Simulation summary

DFT (r2SCAN) predicts that a near-interface Si dangling bond with Si-Ge, Si-O and Si-Si back bonds in the stack of SiO₂ on Si₀.₅Ge₀.₅(001) biaxially strained to match Si (0.7 Å into the Si0.5Ge0.5 from interface 2, total charge 0, reaction: Si• + HF → Si-F + H) (remark: one path at one site in one model; an end point may not be fully relaxed; not checked against measurements) has a ΔE of reaction, isolated reactants to isolated products of 0.20 eV. r2SCAN on HSE06 geometries gives the Ptᵢ defect in corundum (Al₂O₃) (charge -1, spin 1/2, about C1 symmetry, nucleus: Al with 5 O at 1.84 to 1.94 Å, 2.29 Å from the atom with the most spin) (remark: this charge is never the stable one; the isotropic part lacks core polarization) an isotropic ²⁷Al HFCC of 177 MHz and a b(²⁷Al) = (A∥ − A_iso)/2 of 9.92 MHz. transition-state theory on r2SCAN+rVV10 predicts that a niobium adatom on copper (111) (remark: this method missed its lab check on barriers; only a scale, as the barrier is under 3 kT) has a per-path rate constant for hopping in the lowest-barrier direction at 25 °C of 6.3e+11 s⁻¹, a per-path rate constant for hopping in the lowest-barrier direction at 100 °C of 7.4e+11 s⁻¹, a per-path rate constant for hopping in the lowest-barrier direction at 250 °C of 8.9e+11 s⁻¹ and a per-path rate constant for hopping in the lowest-barrier direction at 400 °C of 9.9e+11 s⁻¹. HSE06 on r2SCAN geometries predicts that an O atom (bonded to 3 In and 1 Zn; 2.87 Å from the defect) at an O vacancy (charge +2; the missing O was bonded to 3 In and 1 Zn; nearest metals In at 2.5 Å, In at 2.6 Å, Zn at 2.7 Å, In at 2.9 Å and In at 3.4 Å) in non-crystalline In–Ga–Zn oxide with [In]:[Ga]:[Zn] = 3:1:1 (remark: such values missed their lab check; a learned potential made the glass) has a C_Q(¹⁷O) of 1.49 MHz. PBEsol on r2SCAN geometries predicts that Sb migration by the interstitial mechanism in WC (space group P-6m2) (remark: not checked against measurements) has a migration barrier within the (001) plane of 4.36 eV, an Em (3D), upper bound of 6.18 eV and a transition-state solution energy of Sb, highest saddle, vs. elemental bulk Sb of 17.15 eV. DFT (r2SCAN) predicts that a vacancy of Zr next to interstitial H in ZrSiO4 (space group I41/amd) (charge -3, C1 symmetry, local vibrational mode: the only one, mainly a stretch of O-H) has a harmonic frequency shift on replacing the defect's hydrogen with deuterium of -968.0 cm-1, a harmonic H/D frequency ratio with the defect's H replaced by D of 1.372 and a harmonic isotopic shift on replacing ¹⁶O with ¹⁸O at a site 0.97 Å from the defect's H of -12.0 cm-1. r2SCAN molecular dynamics gives the silicon recoil atom in SiC (space group P6₃mc, #186) (4H polytype, on one of the polytype's inequivalent sites, bonded to 4 C, 192-atom cell at 0 K, kicked about 3° off [000-1], 68° from pointing at a bonded neighbour, on a line that passes 0.2 Å from the C atom 3.1 Å ahead) (remark: not checked against measurements; the damage lies in a narrow window, as a stronger kick left none) a minimum recoil energy to leave any persistent lattice defect of 41.0 eV and an Ed (Frenkel defect, not necessarily of the primary knock-on atom) of 84.8 eV. PBE0-D3(BJ)//ωB97X-D3(BJ) predicts that an intermediate of the gas-phase insertion MoBr4 + SiF2 → Mo(SiBrF2)Br3 (triplet, with both the old and the new bonds) (remark: not checked against measurements) has an enthalpy at 298 K with respect to the infinitely separated reactants of -80.1 kJ/mol. r2SCAN+rVV10 predicts that β-Si3N4(10-10) with 4.5 NH2 and 4.5 NH per nm², after adsorbing 4.5 HF per nm² (1.32 nm² cell) has a mean Bader charge of added F bonded to 1 Si of -0.88 e and a mean F-Si bond length for added F bonded to 1 Si of 1.603 Å. hybrid DFT (HSE06) gives the S_O–Sn_Si center in quartz (SiO₂) (space group P3₂21, #154) (net spin 1 μB at charge +3 and 0 μB at charge +2, in a metastable form at charge +3) (remark: it has rearranged away from the named sites; one charge is never the lowest (negative U); an unsure charge correction) a (3+/2+) CTL above the VBM of 0.16 eV and a (3+/2+) CTL below the CBM of 7.66 eV. LAK on r2SCAN geometries gives 4H-SiC (P63mc) with a substitutional V concentration of 1.3×10²¹/cm³ (2.78% of C lattice sites) (periodic array of neutral dopants, site beside 4 Si (hexagonal), at the undoped r2SCAN lattice, site symmetry m, no spin-orbit coupling) (remark: not checked against measurements; another form is close in energy, and other methods may prefer it) a doping-induced valence-band-edge shift ΔEv for the lowest split component (majority spin) of -0.147 eV, a spectral weight, lowest split VBM level (majority spin) of 41 %, a doping-induced shift of the second-lowest level of the split valence band edge (majority spin) of -0.106 eV and a spectral weight of the second-lowest VBM-derived level (majority spin) of 41 %. r2SCAN+rVV10 predicts that Zn_6 cluster adsorbed on Co(0001) (lowest form found, unreacted with the surface) (remark: this method missed its lab check; a larger cell may hold a lower, longer shape) has a cluster binding energy per atom vs. separated adatoms on the surface (positive = bound) of 0.15 eV, an energy per metal atom referenced to the bulk phase of the metal of -0.23 eV, a binding energy per atom relative to free atoms (positive = bound) of 1.91 eV, a splitting energy into 4-atom + 2-atom adsorbed clusters of 0.66 eV and a splitting energy into 3-atom + 3-atom adsorbed clusters of 0.67 eV. TASK predicts that boron interstitial close to the amorphous Al₂O₃/amorphous InGa₃Zn₂O₈ interface (1.4 Å into the amorphous InGa3Zn2O8 from interface 2, bonded to 4 O at charge +3, bonded to 1 Ga + 2 O at charge +1) (remark: one site in one model; the glass itself may hold the carrier; includes a wider rearrangement of the stack; the defect moves or rebonds away from this site; not converged with the cell's size; an unsure charge correction; its depth differs with its charge; the same calculation in HSE06 missed its lab check) has a thermodynamic transition level ε(+3/+1) relative to the valence band maximum of amorphous InGa₃Zn₂O₈ of 2.54 eV. RPBE on rescaled rev-vdW-DF2 geometries gives Rh in place of one Ni atom 3.4 Å below the ferromagnetic Ni(100) surface (remark: the same calculation in rev-vdW-DF2 missed its lab check on pure metals) an E_f(Rh_Ni) vs. solid Rh and FM bulk Ni of 0.09 eV and a segregation energy relative to the equivalent site 5.2 Å below the surface (negative if this site is favored) of 0.00 eV. DFT (r2SCAN) gives the TaAl₃ (101) surface (space group I4/mmm, #139) (D022 structure, 17.5 Å slab, with a stepped cut in a cell of 5.04 × 7.40 Å at 73°, for the Al atom 0.73 Å below the outermost atom) (remark: r2SCAN probably overstates the clean faces' magnetism) a partial charge from Bader analysis of 0.18 e, a nearest-neighbor Al-Al distance of 2.682 Å and an on-site magnetic moment m of 0.00 μB. hybrid DFT (HSE06) gives the Ca_Ga defect in beta-Ga₂O₃ (charge 0, spin 1/2, on the Ga site with 6 O at a mean 2.00 Å, about C1 symmetry) an integrated spin density summed over all Ca sites of 0.00 electrons, an integrated spin density summed over all Ga sites of -0.01 electrons and an integrated spin density summed over all O sites of 1.02 electrons.